HSE06-D3(BJ)//r2SCAN+rVV10 run on Si(100)-(2×1), with one H on each dimer atom, reaction RuCp2 → Ru(C5H5)* + C5H5* (with further changes of bonds, opening one of the surface's Si-Si bonds; RuCp2 = bis(cyclopentadienyl)ruthenium), 1.18 nm² cell (remark: not checked against measurements; other bonds change too) finished: adsorbed-product state energy with respect to the isolated reactants = 1.73 eV
RPBE//rev-vdW-DF2 run on the reaction Al(CH3CH(CH2)CH3)2(CH3)* → Al(CH3CH(CH2)CH3)(CH3)* + CH3CH(CH2)CH3* on Al-terminated γ-TiAl(110) (remark: this method puts whole depositions too far uphill) finished: reaction energy with each species adsorbed separately = -0.50 eV
r2SCAN+rVV10 run on otherwise H-capped (000-1) surface of the 4H polytype of SiC, reaction SiH2Cl* + H* → SiH2* + HCl(g) (elimination from an adsorbed fragment; the group's Cl leaves with the other site's H, and its Si atom bonds to that site) at two neighbouring top atoms (C-SiH2Cl and C-H), lateral cell size 0.98 nm² (remark: not checked against measurements) finished: energy of reaction including desorption of the gaseous product = 2.92 eV, reaction energy (to the adsorbed products, before desorption) = 2.60 eV, gaseous product desorption energy = 0.32 eV
RPBE//rev-vdW-DF2 run on bond scission in SiBrI3* yielding SiBrI2* + I* on Si-terminated TiSi(210) (axes chosen so that b < c < a) (remark: not checked against measurements; an adsorbate has partly split) finished: reaction energy with each species adsorbed separately = -0.66 eV
RPBE//r2SCAN+rVV10 run on Ge(110) surface with all other surface sites capped by H, reaction Ge2H6(g) → GeH3* + GeH3* (dissociative adsorption) at two bonded surface atoms (bare Ge and bare Ge), lateral cell area of 1.36 nm² (remark: not checked against measurements; other bonds change too; the product isn't quite the equation's) finished: overall reaction energy, from the separated reactants to the product = 0.55 eV
optB88-vdW//rev-vdW-DF2 run on decomposition of surface-bound CH2C(O)O to surface-bound CHC(O)O and hydrogen adatom on Mo(321) (remark: not checked against measurements) finished: reaction energy with each species adsorbed separately = -0.43 eV
optB88-vdW//rev-vdW-DF2 run on the reaction SiI2N(CH3)2* → SiIN(CH3)2* + I* on Si-terminated Mo3Si(110) (remark: not checked against measurements) finished: reaction energy with each species adsorbed separately = -0.07 eV
rev-vdW-DF2 run on the reaction CH2F2* → CHF2* + H* on Rh(111) (remark: not checked against measurements) finished: reaction energy with each species adsorbed separately = -0.25 eV
optB88-vdW//rev-vdW-DF2 run on decomposition of surface-bound CH3CH(CH)NC(CH3)NCH(CH)CH3 to surface-bound CH3CH(C)NC(CH3)NCH(CH)CH3 and hydrogen adatom on Co(0001) (remark: not checked against measurements) finished: reaction energy with each species adsorbed separately = -0.09 eV
r2SCAN+rVV10//rev-vdW-DF2 run on *MoO(OH)Cl2 → *MoOCl2 + *OH on the Si-terminated (112) facet of tetragonal-phase MoSi2 (remark: this method puts whole depositions too far uphill) finished: reaction energy with each species adsorbed separately = -0.67 eV
rev-vdW-DF2 run on decomposition of surface-bound NH3 to surface-bound NH2 and hydrogen adatom on Ru(10-15) (remark: not checked against measurements) finished: reaction energy with each species adsorbed separately = -0.58 eV
rev-vdW-DF2//r2SCAN+rVV10 run on amorphous Si3N4 surface with 4.3 NH2 nm⁻² and 4.3 NH nm⁻², reaction [C5H7O2]* + Ru(cymene)(chd) → [C5H7O2]Ru(cymene)* + chd (Ru(cymene)(chd) = (1,3-cyclohexadiene)(p-cymene)ruthenium) at a full inhibitor layer of acetylacetone (enol) (bound by Hacac + NH2* → C5H7O2* + NH3; 3.4 per nm²), less one molecule per cell,, slab cell with a surface area of 1.16 nm² (remark: not checked against measurements; a spectator ligand has slipped on or left its metal; its edge-sharing tetrahedra may be unusually reactive; one patch of a glass that a learned potential made; the slab has a lower form) finished: reaction energy including product desorption, relative to the separated reactants = 2.06 eV
optB88-vdW//rev-vdW-DF2 run on reaction Ti(CH3)CpCl2* → TiCpCl2* + CH3* on Al-terminated Al3Ti(110) (remark: this method puts whole depositions too far uphill) finished: reaction energy with each species adsorbed separately = -0.66 eV
RPBE//rev-vdW-DF2 run on reaction Al(CH3)2(Cp)* → Al(CH3)(Cp)* + CH3* on Al-terminated RuAl(100) (remark: this method puts whole depositions too far uphill) finished: reaction energy with each species adsorbed separately = 0.00 eV
r2SCAN on r2SCAN+rVV10 geometries run on amorphous Si-O-C network in which 9% of the atoms are C and none are H (model stoichiometry Si42C10O64), reaction Si-O + H2O → Si-OH + H-O of one molecule with one Si-O bond, at one 1.68 Å bond selected for low transition-state and product energies, attacked Si coordinated by 3 O and 1 C, leaving O by 2 Si, Si–O–Si angle 125° (remark: the same calculation in r2SCAN+rVV10 missed its lab check on reaction energies; the glass is a bond-switching model) finished: reaction energy relative to the gas-phase molecule and the pristine glass (negative = exothermic) = -1.43 eV
optB88-vdW//rev-vdW-DF2 run on the reaction CHCHCHO* + O* → CCHCHO* + OH* on Cu(111) (remark: not checked against measurements) finished: reaction energy with each species adsorbed separately = -0.19 eV
r2SCAN+rVV10//rev-vdW-DF2 run on dissociation of adsorbed CO into C and O adatoms on Ir(111) with 3.9 preadsorbed C atoms per nm², lateral cell area: 1.03 nm² (remark: not checked against measurements; the search may have missed a lower arrangement of the layer) finished: reaction energy with each species adsorbed separately = 2.36 eV
RPBE//rev-vdW-DF2 run on the reaction Ti(NH3)Cl* → Ti(NH2)Cl* + H* on N/Ti-terminated TiN(100) (remark: this method puts whole depositions too far uphill) finished: reaction energy with each species adsorbed separately = -0.67 eV
rev-vdW-DF2//r2SCAN+rVV10 run on amorphous Al2O3 with 7.2 OH per nm², reaction GeH4 → GeH3* + H*, 1.11 nm² cell (remark: not checked against measurements; one patch of a glass that a learned potential made; the slab has a lower form) finished: adsorbed-product state energy with respect to the isolated reactants = 0.74 eV
HSE06-D3(BJ)//r2SCAN+rVV10 run on pristine AlN(10-10), etch step HF(g) → F (on 1 Al) + H (on 1 N) (HF splitting its H-F bond, starting over Al and N), 0.93 nm² slab model (remark: not checked against measurements) finished: energy of the product state with respect to the non-interacting reactants = -3.60 eV
rev-vdW-DF2 run on conversion of adsorbed Al(CH3)3 and adsorbed NiCl2 into adsorbed Al(CH3)3Cl and adsorbed NiCl on Al/Ni-terminated NiAl(110) (remark: this method puts whole depositions too far uphill) finished: reaction energy with each species adsorbed separately = 0.38 eV
optB88-vdW//r2SCAN+rVV10 run on Si0.5Ge0.5(100)-(2×1) slab with one H adsorbed on each atom of the surface dimers, reaction Si-H* + GeH4 → Si-GeH3* + H2, slab cell with a surface area of 1.22 nm² (remark: not checked against measurements; one random arrangement of the alloy; other bonds change too) finished: adsorbed-product state energy with respect to the isolated reactants = -0.43 eV, reaction energy including product desorption, relative to the separated reactants = -0.38 eV, by-product desorption energy = 0.05 eV
rev-vdW-DF2//r2SCAN+rVV10 run on bare Pt(111) slab, reaction MoO2Cl2 → MoO2Cl* + Cl* at a full inhibitor layer of trimethoxy(propyl)silane (bound by Si(nPr)(OMe)3 → SiC6H15O3* + ½ H2; 1.8 per nm²), slab cell with a surface area of 1.67 nm² (remark: not checked against measurements) finished: adsorbed-product state energy with respect to the isolated reactants = -0.92 eV
optB88-vdW//r2SCAN+rVV10 run on alpha-cristobalite SiO2(101) with 4.9 surface Si-H sites/nm², reaction Si-H* + HfCl4 → Si-Cl* + HfHCl3, slab cell with a surface area of 1.63 nm² (remark: not checked against measurements) finished: adsorbed-product state energy with respect to the isolated reactants = 0.52 eV, reaction energy including product desorption, relative to the separated reactants = 1.07 eV, by-product desorption energy = 0.55 eV
RPBE//rev-vdW-DF2 run on *MoO2(NH2) → *MoO2 + *NH2 on β-Mo2N(001) (Mo/N-terminated) (remark: this method puts whole depositions too far uphill) finished: reaction energy with each species adsorbed separately = 0.05 eV
r2SCAN+rVV10//rev-vdW-DF2 run on surface reaction CH3C(O)CHC(CH2)O_ads → CH3CCHC(CH2)O_ads + O_ads on CoAl(110), Al/Co termination (remark: not checked against measurements; the slab's lower magnetic state isn't used) finished: reaction energy with each species adsorbed separately = -0.47 eV
rev-vdW-DF2 run on dissociation step *SiH2CH3 → *CH3 + *SiH2 on the (100) facet of CoSi terminated by both Co and Si (remark: not checked against measurements) finished: reaction energy with each species adsorbed separately = 0.24 eV
r2SCAN+rVV10//rev-vdW-DF2 run on transformation of surface-bound Cp into surface-bound CHCHCHCHCH on W(110) (remark: not checked against measurements) finished: reaction energy with each species adsorbed separately = -0.90 eV
ωB97M-V//r2SCAN+rVV10 run on hydroxylated (-111) surface of monoclinic HfO2, bearing 2.3 terminal and 2.3 bridging OH groups per square nanometre, reaction O-H* + Si(nPr)Cl3 → O-Si(nPr)Cl2* + HCl (first ligand exchange), lateral cell area of 1.31 nm² (remark: not checked against measurements) finished: E_rxn (separated products vs. separated reactants) = -1.13 eV, reaction energy ΔE, separated reactants → separated products, at the most favorable site found = -1.23 eV, E(adsorbed products) − E(separated reactants), before desorption = -1.75 eV, product desorption energy = 0.62 eV
RPBE//rev-vdW-DF2 run on formation of C5H5* and SiCl3* from cyclo[CH(SiCl3)CHCHCHCH]* on IrSi(011) with Si termination (lattice constants b < a < c) (remark: not checked against measurements) finished: reaction energy with each species adsorbed separately = -0.30 eV
optB88-vdW//rev-vdW-DF2 run on the reaction CHCHCCHCH* → CHCHCCH* + CH* on Co/Si-terminated CoSi2(110) (remark: not checked against measurements) finished: reaction energy with each species adsorbed separately = 0.83 eV
rev-vdW-DF2 run on the reaction WOCl3* → WOCl2* + Cl* on Si-terminated tetragonal WSi2(112) (remark: this method puts whole depositions too far uphill; the surface itself rearranges) finished: reaction energy with each species adsorbed separately = -0.80 eV